Computed values

According to r2SCAN meta-GGA, amorphous Mo₈Ni₃₆Zr₅₆ alloy (remark: a learned potential made the glass; the density missed its lab check) has a Young's modulus (Y) of 68.147 GPa, a mean coordination by solid-angle shells of 12.270 and a mean bond length by solid-angle shells of 2.948 Å.
At the r2SCAN with spin–orbit coupling level, Ni₆RhPt in #123 shows an orbital moment μ_L of Rh for spins parallel to the c axis of 0.067 μ_B, an orbital moment μ_L of Pt for spins parallel to the c axis of 0.126 μ_B and a m_orb(Rh) for M ∥ a of 0.067 μ_B.
According to r2SCAN+rVV10, K₂AuAsI₆ in #146 has a principal component of the electric field gradient at the gold site of 44.8 ×10²¹ V/m², a η of the EFG at Au of 0.00, an absolute value of eQV_zz/h at the gold nucleus of 592 MHz and a highest Au NQR frequency of 296 MHz.
At the r2SCAN with HSE06 band edges level, cobalt replacing titanium (CoTi) in Sr₆TiO₈ in #225 (remark: further charges may be stable) shows a (3−/2−) level's depth below the conduction band minimum of 0.25 eV.
According to r2SCAN+rVV10, Ba₃NS in #15 has a nitrogen site moment of -0.01 μ_B.
According to r2SCAN+rVV10 with HSE06 band edges, chlorine replacing oxygen (ClO) in Ba₃Sb₂O in #55 (in the growth that favours it most) (remark: further charges may be stable) has a formation energy with the Fermi level at midgap of 0.12 eV.
According to r2SCAN+rVV10, Ba₆RhN in #12 has a barium 5d density of states at the Fermi energy per eV per barium atom of 0.49, a rhodium 4d density of states at the Fermi energy per eV per rhodium atom of 0.049 and a nitrogen 2p density of states at the Fermi energy per eV per nitrogen atom of 0.21.
At the r2SCAN with spin–orbit coupling level, antiperovskite Mn₃NiN shows an orbital moment μ_L of Mn for spins parallel to the c axis of 0.011 μ_B and a m_orb(Mn) for M ∥ a of 0.009 μ_B.